amorphous Si3N4 with 4.3×10¹⁴ cm⁻² NH2 and 4.3×10¹⁴ cm⁻² NH, reaction N-H* + HfI4 → N-HfI3* + HI at a full inhibitor layer of acetylacetone (enol) (bound by Hacac + NH2* → C5H7O2* + NH3; 3.4 per nm²), simulation cell cross-section 1.16 nm² / r2SCAN+rVV10 (remark: not checked against measurements; from a constrained structure, not a true saddle; its edge-sharing tetrahedra may be unusually reactive; one patch of a glass that a learned potential made; other bonds change too; the slab has a lower form) / transition-state energy relative to the separated reactants 4.24 eV / ΔE‡ (from the adsorbed state) 5.78 eV / change in transition-state energy on inhibition, inhibited minus uninhibited, most favourable site on each surface 5.59 eV
clean Ru(0001), reaction HfCp(NMe2)3 → Hf(C5H5)(NMe2)2* + NMe2* (HfCp(NMe2)3 = (cyclopentadienyl)tris(dimethylamido)hafnium) at a full inhibitor layer of butanoic acid (bound by nPrCOOH → C4H7O2* + ½ H2; 6.3 per nm²), less one molecule per cell,, simulation cell cross-section 1.57 nm² / r2SCAN+rVV10 (remark: not checked against measurements; from a constrained structure, not a true saddle) / transition-state energy relative to the separated reactants 5.21 eV / ΔE‡ (from the adsorbed state) 5.87 eV / change in transition-state energy on inhibition, inhibited minus uninhibited, most favourable site on each surface 7.69 eV
amorphous SiOCN with 11 at.% H (Si40O40N18C10H14 model), reaction Si-N + NH3 → Si-NH2 + H-N of one molecule with one Si-N bond, at one 1.75 Å bond picked for a low transition state and for a low product, with the attacked Si bonded to 2 O and 2 N, and the leaving N to 3 Si at angles of 125° and 126° to the bond / rev-vdW-DF2 on r2SCAN+rVV10 geometries (remark: barely checked against measurements; the glass is a bond-switching model; probably about 0.2 eV too low, to judge by coupled cluster on molecules) / barrier height ΔE‡ relative to the infinitely separated molecule and glass 0.48 eV / reaction barrier measured from the molecule's most stable state beside the bond 1.11 eV
bare Pt(111), reaction [C6H15O3Si]* + MoO2Cl2 → Cl* + [C6H15O3Si]MoO2Cl* at a full inhibitor layer of trimethoxy(propyl)silane (bound by Si(nPr)(OMe)3 → SiC6H15O3* + ½ H2; 1.8 per nm²), 1.67 nm² cell / optB88-vdW//r2SCAN+rVV10 (remark: not checked against measurements; the top may be a constrained point on the way into the layer) / transition-state energy relative to the separated reactants -0.31 eV
O-terminated TiN(111) with 1 ML O on the sites of the next N layer and H on 1/3 of the O atoms, reaction O-H* + Mo(NMe2)4 → O-Mo(NMe2)3* + HNMe2 (Mo(NMe2)4 = tetrakis(dimethylamido)molybdenum), simulation cell cross-section 0.93 nm² / r2SCAN+rVV10 (remark: this method missed its lab check on barriers; from a constrained structure, not a true saddle) / transition-state energy relative to the separated reactants -1.08 eV
Si(100)-2×1:H, with a single H on every dimer atom, reaction Ru(tmm)(CO)3 → Ru(tmm)(CO)2* + CO (Ru(tmm)(CO)3 = tricarbonyl(trimethylenemethane)ruthenium) at a full inhibitor layer of butylphosphonic acid (bound by BuPO3H2 + H* → PC4H10O3* + H2; 5.1 per nm²), simulation cell cross-section 1.18 nm² / r2SCAN+rVV10 (remark: not checked against measurements; a surface atom is drawn up, over an unknown barrier; from a constrained structure, not a true saddle; its electronic state is in doubt; other bonds change too) / transition-state energy relative to the separated reactants 5.24 eV / ΔE‡ (from the adsorbed state) 5.70 eV / change in transition-state energy on inhibition, inhibited minus uninhibited, most favourable site on each surface 3.90 eV
non-crystalline SiO2 with 4.1 surface OH groups per square nanometer, reaction O-H* + Ru(EtCp)(dmpd) → O-Ru(EtCp)* + Hdmpd (Ru(EtCp)(dmpd) = (2,4-dimethylpentadienyl)(ethylcyclopentadienyl)ruthenium) at a full inhibitor layer of (dimethylamino)trimethylsilane (bound by SiMe3(NMe2) + H* → SiC3H9* + C2H7N; 2.8 per nm²), simulation cell cross-section 1.45 nm² / HSE06-D3(BJ)//r2SCAN+rVV10 (remark: not checked against measurements; from a constrained structure, not a true saddle; one patch of a glass that a learned potential made; the slab has a lower form) / transition-state energy relative to the separated reactants 2.39 eV / ΔE‡ (from the adsorbed state) 3.00 eV / change in transition-state energy on inhibition, inhibited minus uninhibited, most favourable site on each surface 2.95 eV
hydrogenated a-SiCN containing 39 atom % H (Si36N22C28H54 supercell), reaction Si-N + CH3OH → Si-OCH3 + H-N of one molecule with one Si-N bond, for one typical Si–N bond of length 1.72 Å, Si bound to 2 N and 2 C, departing N bound to 3 Si, Si–N–Si angles of 113° and 121° to this bond / rev-vdW-DF2 on r2SCAN+rVV10 geometries (remark: barely checked against measurements; the glass is a bond-switching model; probably about 0.2 eV too low, to judge by coupled cluster on molecules; the attacked bond doesn't fully break) / barrier height ΔE‡ relative to the infinitely separated molecule and glass 1.55 eV / reaction barrier measured from the molecule's most stable state beside the bond 2.13 eV
non-crystalline HfO2 with 6.7 surface OH groups per square nanometer, reaction O-H* + HfI4 → O-HfI3* + HI at a full inhibitor layer of bis(dimethylamino)dimethylsilane (bound by SiMe2(NMe2)2 + H* → SiC4H12N* + C2H7N; 1.7 per nm²), less one molecule per cell,, simulation cell cross-section 1.19 nm² / r2SCAN+rVV10 (remark: not checked against measurements; from a constrained structure, not a true saddle; one patch of a glass that a learned potential made; the top may be a constrained point on the way into the layer) / transition-state energy relative to the separated reactants -1.15 eV / change in transition-state energy on inhibition, inhibited minus uninhibited, most favourable site on each surface 0.99 eV
clean W(110), reaction [C2H3O2]* + Hf(OiPr)4 → OiPr* + [C2H3O2]Hf(OiPr)3* (Hf(OiPr)4 = tetraisopropoxohafnium) at a full inhibitor layer of acetic acid (bound by AcOH → C2H3O2* + ½ H2; 7.4 per nm²), simulation cell cross-section 1.48 nm² / rev-vdW-DF2//r2SCAN+rVV10 (remark: not checked against measurements; from a constrained structure, not a true saddle) / transition-state energy relative to the separated reactants 6.70 eV / ΔE‡ (from the adsorbed state) 7.45 eV
hydroxylated monoclinic ZrO2(-111), with 4.5 bridging OH per nm², reaction MoCl5 → MoCl4* + Cl* at a full inhibitor layer of acetic acid (bound by AcOH + OH* → C2H3O2* + H2O; 4.5 per nm²), less one molecule per cell,, 1.33 nm² cell / optB88-vdW//r2SCAN+rVV10 (remark: not checked against measurements; a higher saddle may lie on the way; an unconfirmed saddle) / transition-state energy relative to the separated reactants -0.36 eV / ΔE‡ (from the adsorbed state) 0.76 eV / change in transition-state energy on inhibition, inhibited minus uninhibited, most favourable site on each surface 2.36 eV
native copper oxide modeled as Cu2O(100) with 5.6 bridging OH nm⁻², reaction Ru(EtCp)2 → C14H17Ru* + H* (by C-H scission, and then H2O leaves to the gas; Ru(EtCp)2 = bis(ethylcyclopentadienyl)ruthenium) at a full inhibitor layer of bis(dimethylamino)dimethylsilane (bound by SiMe2(NMe2)2 + H* → SiC4H12N* + C2H7N; 1.4 per nm²), simulation cell cross-section 1.43 nm² / r2SCAN+rVV10 (remark: not checked against measurements) / transition-state energy relative to the separated reactants 0.71 eV / ΔE‡ (from the adsorbed state) 1.58 eV / change in transition-state energy on inhibition, inhibited minus uninhibited, most favourable site on each surface 0.20 eV / reaction energy with the products still adsorbed, referenced to the separated reactants 0.39 eV / energy of the separated products relative to the separated reactants 1.11 eV
bare Cu(111), reaction HfCp(NMe2)3 → Hf(C5H5)(NMe2)2* + NMe2* (HfCp(NMe2)3 = (cyclopentadienyl)tris(dimethylamido)hafnium) at a full inhibitor layer of pyrrole (bound by pyrrole → C4H4N* + ½ H2; 4.0 per nm²), less one molecule per cell,, 1.48 nm² cell / r2SCAN+rVV10 (remark: not checked against measurements; a surface atom is drawn up, over an unknown barrier; from a constrained structure, not a true saddle; the inhibitors move aside, over an unknown barrier) / transition-state energy relative to the separated reactants 0.63 eV / ΔE‡ (from the adsorbed state) 1.80 eV / change in transition-state energy on inhibition, inhibited minus uninhibited, most favourable site on each surface 1.40 eV
clean Mo(110), reaction [CHO2]* + Mo(CO)6 → [CHO2]Mo(CO)5* + CO at a full inhibitor layer of HCOOH (bound by HCOOH → CHO2* + ½ H2; 7.2 per nm²), simulation cell cross-section 1.54 nm² / optB88-vdW//r2SCAN+rVV10 (remark: not checked against measurements) / transition-state energy relative to the separated reactants 1.15 eV / ΔE‡ (from the adsorbed state) 1.63 eV / reaction energy with the products still adsorbed, referenced to the separated reactants 0.66 eV / energy of the separated products relative to the separated reactants 0.68 eV
amorphous Al2SiO5, reaction Al-O + H2O → Al-OH + H-O of one molecule with one Al-O bond, at one 1.7 Å bond picked for a low transition state and for a low product, with the attacked Al bonded to 4 O, and the leaving O to 2 Al at an angle of 126° to the bond / rev-vdW-DF2 on r2SCAN+rVV10 geometries (remark: barely checked against measurements; a learned potential made the glass; other bonds change too; probably about 0.2 eV too low, to judge by coupled cluster on molecules; the search is unsure in glasses with a metal; the attacked bond doesn't fully break) / barrier height ΔE‡ relative to the infinitely separated molecule and glass -1.02 eV
non-crystalline TiO2 with 4.1 surface OH groups per square nanometer, reaction MoCl5 → MoCl4* + Cl* at a full inhibitor layer of (dimethylamino)trimethylsilane (bound by SiMe3(NMe2) + H* → SiC3H9* + C2H7N; 3.4 per nm²), simulation cell cross-section 1.46 nm² / r2SCAN+rVV10 (remark: not checked against measurements; from a constrained structure, not a true saddle; one patch of a glass that a learned potential made; the top may be a constrained point on the way into the layer) / transition-state energy relative to the separated reactants 0.06 eV / change in transition-state energy on inhibition, inhibited minus uninhibited, most favourable site on each surface 1.47 eV
non-crystalline Al2O3 with 7.2 surface OH groups per square nanometer, reaction W(CO)6 → W(CO)5* + CO at a full inhibitor layer of (dimethylamino)trimethylsilane (bound by SiMe3(NMe2) + H* → SiC3H9* + C2H7N; 2.7 per nm²), less one molecule per cell,, simulation cell cross-section 1.11 nm² / HSE06-D3(BJ)//r2SCAN+rVV10 (remark: not checked against measurements; one patch of a glass that a learned potential made; the slab has a lower form) / transition-state energy relative to the separated reactants 0.77 eV / ΔE‡ (from the adsorbed state) 1.55 eV / change in transition-state energy on inhibition, inhibited minus uninhibited, most favourable site on each surface 0.31 eV / reaction energy with the products still adsorbed, referenced to the separated reactants -0.21 eV / energy of the separated products relative to the separated reactants 0.07 eV
glassy Ta2O5, reaction Ta-O + NH3 → Ta-NH2 + H-O of one molecule with one Ta-O bond, at one Ta–O–Ta linkage of 153°, 1.92 Å breaking bond selected for a low-energy final state, target Ta bonded to 5 O, leaving O to 2 Ta / PBE0-D3(BJ) on r2SCAN+rVV10 geometries (remark: barely checked against measurements; a learned potential made the glass; probably about 0.2 eV too low, to judge by coupled cluster on molecules; the search is unsure in glasses with a metal; the attacked bond doesn't fully break) / barrier height ΔE‡ relative to the infinitely separated molecule and glass 0.91 eV / reaction barrier measured from the molecule's most stable state beside the bond 1.71 eV
glassy Y2Si2O7, reaction Si-O + H2O → Si-OH + H-O of one molecule with one Si-O bond, for a representative 1.64 Å bond between the Si under attack (bound to 4 O) and the leaving-group O (bound to 1 Si and 2 Y, at 97° and 124° to the bond) / r2SCAN on r2SCAN+rVV10 geometries (remark: barely checked against measurements; a learned potential made the glass; other bonds change too; probably about 0.2 eV too low, to judge by coupled cluster on molecules; the search is unsure in glasses with a metal; the highest of 2 saddles; a higher saddle may lie on the way) / barrier height ΔE‡ relative to the infinitely separated molecule and glass 1.77 eV